Computed values

Task: estimate the transition-state theory on HSE06-D3(BJ)//r²SCAN+rVV10 result for the reaction Mo(CO)6 → MoC6O6(NH2)* (in which the surface's Si-N bond parts, with what it took from the surface in brackets) at a full inhibitor layer of benzenethiol (bound by PhSH + NH2* → C6H5S* + NH3; 3.4 per nm²), less one molecule per cell, on a-Si₃N₄ with 4.3 NH₂/nm² and 4.3 NH/nm² (10 Pa gas pressure, 1.16 nm² cell) (remark: not checked against measurements; its edge-sharing tetrahedra may be unusually reactive; one patch of a glass that a learned potential made; the product can fall back, so it assumes a further step that takes 1 s; the slab has a lower form; with estimated vibrations).
Answer: log10(net TOF / s⁻¹) at 150 °C, without competing reactions -13.6, log10(net TOF / s⁻¹) at 250 °C, without competing reactions -11.1 and log10(net TOF / s⁻¹) at 350 °C, without competing reactions -10.4

Q: What does transition-state theory on rev-vdW-DF2//r²SCAN+rVV10 give for the reaction Mo(cht)(CO)3 → C10H7MoO3* + H* (by C-H scission; Mo(cht)(CO)3 = tricarbonyl(cycloheptatriene)molybdenum) at a full inhibitor layer of aniline (bound by aniline → C6H6N* + ½ H2; 2.0 per nm²) on bare W(110) surface (10 Pa gas pressure, 1.48 nm² cell) (remark: not checked against measurements; assumes that the H is carried off; with estimated vibrations)?
A: The log10(net TOF / s⁻¹) at 150 °C, without competing reactions is 4.2, the log10(net TOF / s⁻¹) at 250 °C, without competing reactions is 4.1 and the log10(net TOF / s⁻¹) at 350 °C, without competing reactions is 3.3.

Task: estimate the transition-state theory on r²SCAN+rVV10 result for the reaction Hf(MeCp)2Me(OMe) → Hf(MeCp)2(OMe)* + Me* (Hf(MeCp)2Me(OMe) = methoxo(methyl)bis(methylcyclopentadienyl)hafnium) at a full inhibitor layer of trimethoxy(propyl)silane (bound by Si(nPr)(OMe)3 → SiC6H15O3* + ½ H2; 1.9 per nm²) on bare Ru(0001) surface (10 Pa gas pressure, 1.57 nm² cell) (remark: not checked against measurements; a product has no bond to the surface, and might desorb; an unconfirmed saddle; the product can fall back, so it assumes a further step that takes 1 s; with estimated vibrations).
Answer: log10(net TOF / s⁻¹) at 150 °C, without competing reactions -21.3, log10(net TOF / s⁻¹) at 250 °C, without competing reactions -18.8 and log10(net TOF / s⁻¹) at 350 °C, without competing reactions -18.5

Q: What does transition-state theory on ωB97M-V//r²SCAN+rVV10 give for the reaction O-H* + MoO2Cl2 → O-MoO2Cl* + HCl at a full inhibitor layer of 2,2,6,6-tetramethyl-3,5-heptanedione (enol) (bound by Hthd + OH* → C11H19O2* + H2O; 1.4 per nm²), less one molecule per cell, on amorphous SiO₂ with 4.1 OH per 100 Å² of surface (10 Pa gas pressure, 1.45 nm² cell) (remark: not checked against measurements; one patch of a glass that a learned potential made; the slab has a lower form; with estimated vibrations)?
A: The log10(net TOF / s⁻¹) at 250 °C, without competing reactions is 2.5, the log10(net TOF / s⁻¹) at 400 °C, without competing reactions is 1.8 and the log10(net TOF / s⁻¹) at 550 °C, without competing reactions is 1.3.

Q: What does transition-state theory on rev-vdW-DF2//r²SCAN+rVV10 give for the reaction Ru(EtCp)2 → C14H17Ru* + H* (by C-H scission; Ru(EtCp)2 = bis(ethylcyclopentadienyl)ruthenium) at a full inhibitor layer of CF3COOH (bound by CF3COOH → C2O2F3* + ½ H2; 6.1 per nm²), less one molecule per cell, on bare Cu(111) surface (10 Pa gas pressure, 1.48 nm² cell) (remark: not checked against measurements; assumes that the H is carried off; the adsorbed precursor is ionized, so this holds only at about one per cell; with estimated vibrations)?
A: The log10(net TOF / s⁻¹) at 150 °C, without competing reactions is -7.6, the log10(net TOF / s⁻¹) at 250 °C, without competing reactions is -6.3 and the log10(net TOF / s⁻¹) at 350 °C, without competing reactions is -5.3.

Task: estimate the transition-state theory on optB88-vdW//r²SCAN+rVV10 result for the reaction [C4H9S]* + SiH2I2 → I* + [C4H9S]SiH2I at a full inhibitor layer of butanethiol (bound by BuSH → C4H9S* + ½ H2; 5.6 per nm²) on TiN (100), bare (10 Pa gas pressure, 1.78 nm² cell) (remark: not checked against measurements; a higher saddle may lie on the way; an unconfirmed saddle; other bonds change too; the reference layer relaxed to a lower form; with estimated vibrations).
Answer: log10(net TOF / s⁻¹) at 250 °C, without competing reactions -14.1, log10(net TOF / s⁻¹) at 400 °C, without competing reactions -10.9 and log10(net TOF / s⁻¹) at 550 °C, without competing reactions -8.8

Q: What does transition-state theory on HSE06-D3(BJ)//r²SCAN+rVV10 give for the reaction O-H* + MoCl5 → O-MoCl4* + HCl at a full inhibitor layer of pivalic acid (bound by tBuCOOH + OH* → C5H9O2* + H2O; 3.6 per nm²) on amorphous Al2O3 with 7.2 OH per nm² (1.11 nm² cell, gas at 10 Pa) (remark: not checked against measurements; from a constrained structure, not a true saddle; one patch of a glass that a learned potential made; the final products' energy is unknown; the slab has a lower form; with estimated vibrations)?
A: The log10(net TOF / s⁻¹) at 250 °C, without competing reactions is -40.6, the log10(net TOF / s⁻¹) at 400 °C, without competing reactions is -32.1 and the log10(net TOF / s⁻¹) at 550 °C, without competing reactions is -26.7.

Q: What does transition-state theory on r²SCAN+rVV10 give for the reaction C3H7O* + H* → iPrOH at a full inhibitor layer of isopropanol (bound by iPrOH + OH* → C3H7O* + H2O; 5.0 per nm²) on amorphous HfO₂ with 6.7 OH per 100 Å² of surface (surface cell area 1.19 nm²) (remark: this method missed its lab check on layers' densities and losses; one patch of a glass that a learned potential made; the loss may only thin the layer)?
A: The log10(net TOF / s⁻¹) at 150 °C, without competing reactions is 4.9, the log10(net TOF / s⁻¹) at 250 °C, without competing reactions is 7.5, the log10(net TOF / s⁻¹) at 350 °C, without competing reactions is 9.0 and the log10(net TOF / s⁻¹) at 450 °C, without competing reactions is 9.9.

Q: What does transition-state theory on optB88-vdW//r²SCAN+rVV10 give for the reaction MoOF4 → MoOF3* + F* at a full inhibitor layer of (dimethylamino)trimethylsilane (bound by SiMe3(NMe2) → SiC5H14N* + ½ H2; 2.0 per nm²) on bare Mo(110) surface (10 Pa gas pressure, 1.54 nm² cell) (remark: not checked against measurements; the inhibitors move aside, over an unknown barrier; the product can fall back, so it assumes a further step that takes 1 s; with estimated vibrations)?
A: The log10(net TOF / s⁻¹) at 250 °C, without competing reactions is 0.1, the log10(net TOF / s⁻¹) at 400 °C, without competing reactions is 0.1 and the log10(net TOF / s⁻¹) at 550 °C, without competing reactions is 0.1.